Computed values

At the r2SCAN level, tetragonal Rb3GeF7 (space group P4/mbm, #127) shows a density of 4.06 g/cm³, an energy above competing phases of -2 meV/atom and a cohesive energy of 4.10 eV/atom. According to r2SCAN+rVV10, orthorhombic InTlCl2 (space group Pmma, #51) has a density of 5.61 g/cm³ and a cohesive energy of 3.00 eV/atom. According to r2SCAN+rVV10, tetragonal AuLi2I3 (space group P-42m, #111) has a density of 5.03 g/cm³, an energy above competing phases of 28 meV/atom and a cohesive energy of 2.80 eV/atom. At the rev-vdW-DF2 level, monoclinic HfTe3 (space group C2/m, #12) shows a density of 7.70 g/cm³, an energy above competing phases of 19 meV/atom and a states at Fermi level of 0.33 per eV per atom. According to r2SCAN+rVV10, hexagonal AuRb3Cl2 (space group P6_3/mcm, #193) has a density of 3.97 g/cm³, an energy above competing phases of 60 meV/atom and a cohesive energy of 3.04 eV/atom. At the r2SCAN level, orthorhombic TaScHo2O7 (space group Imma, #74) shows a density of 8.11 g/cm³ and an energy above competing phases of 41 meV/atom. At the r2SCAN level, monoclinic Ga2B4O9 (space group C2/m, #12) shows a density of 3.30 g/cm³, an energy above competing phases of 78 meV/atom and a cohesive energy of 6.07 eV/atom. At the r2SCAN level, rhombohedral ThSmN2 (space group R-3m, #166) shows a density of 10.15 g/cm³, an energy above competing phases of 4 meV/atom and a states at Fermi level of 0.28 per eV per atom.